Calculated properties

PET-OMat-S (machine-learned potential) run on In5NP3As (Cm, monoclinic) finished: bulk modulus = 62 GPa